Simulation summary

HgSiN₂ in I4̄2d by r²SCAN => volume 12.2 Å3/atom
SnMoS₃Te in P3m1 by PBEsol+DMFT => maximum long-time d-shell magnetic moment in the paramagnetic phase 0.000 Bohr magnetons, largest instantaneous d-shell magnetic moment 1.786 Bohr magnetons, effective mass enhancement 1.052
AuVS2 in R-3m by r²SCAN => Θ_D (elastic) 328.9 K
intermetallic ScPt₂Zn₃ in P6/mmm by HSE06 => E_f -0.78 eV/atom
SrCa₃Ge₂O₈ in Pm by PBEsol+D3(BJ) => theoretical minimum direct band gap 2.852 eV
In5As4Sb in Imm2 by LDA => E_f -0.17 eV/atom
ZrTiSe₆ (zirconium titanium selenide) in Pm by GFN1-xTB (tight binding) => volume 20.0 Å3/atom
Sr₂K₂NiO₂Se₂ in I4/mmm by r²SCAN => wavenumber of the lowest-lying optical phonon at the Brillouin zone centre (negative if imaginary) -40.11 cm^-1
Sn₃Si₂Ge in Imm2, -1.5% biaxial strain in the (001) plane, other dimensions held by MVS => theoretical E_g 0.73 eV
intermetallic Cu₁₀CoNi in I4/mmm, on the lattice of Ir10CoNi by r²SCAN => magnetization M 0.22 μB per atom
CdZnSnSe₄ (cadmium zinc tin selenide) in I4̄ by HSE06 => volume 27.8 Å3/atom
Ta₂WGeSi₅ in C2 by LAK => density of states within about 0.2 eV of the Fermi energy 0.213 states/eV per atom
intermetallic RhAg₅ in P4/mmm by SevenNet-l3i5 (machine-learned potential) => E_f 0.13 eV/atom
CuTl3P2Te2 in P-4m2 by BLYP => theoretical E_g 0.00 eV
ScNi₄Sb (scandium nickel antimonide) in F4̄3m by PBEsol => volume 13.2 Å3/atom
HgCdSTe in R3m by LDA => E_f -0.29 eV/atom
Y₂AlSi₂ (yttrium aluminum silicide) in Immm, +1% biaxial strain in the (001) plane, other dimensions held by HISS => theoretical E_g 0.00 eV
Ca₂C₃ (calcium carbide) in Pnnm by PBEsol+D3(BJ) => theoretical E_g 1.52 eV
hexagonal YSi₂, +2.4% shear strain between [0001] and [1-100] by PBEsol => density of states within about 0.2 eV of the Fermi energy 0.577 states/eV per atom, average Fermi velocity 6.969 10⁵ m/s, strain energy per atom 1.601 meV atom⁻¹, shear stress component 1.206 GPa
intermetallic Ta₃Pt₂ in Fmmm by EAM (force field) (remark: doubtful: it relaxed to a cell whose proportions differ from the given one's by over 8%) => volume 17.3 Å3/atom
MgV₂S₄O₂ in Cm by SCAN (remark: doubtful: it includes the strain energy of another functional's geometry) => energy relative to the composition-weighted average of MgV₂O₆ and MgV₂S₆ in their C2/m forms 54.31 meV atom⁻¹
InGeBiS in P3m1 by rev-vdW-DF2 => C33 31.35 GPa, C44 15.35 GPa, Poisson's ratio (Voigt–Reuss–Hill average) 0.272
SrCaW₂O₈ (strontium calcium tungsten oxide) in I4̄ by HSE06 (remark: doubtful: it includes the strain energy of another functional's geometry) => E_f -2.67 eV/atom
TiV2C in Cmcm by PBEsol (remark: without LO-TO splitting) => highest optical phonon frequency at Γ 552 cm^-1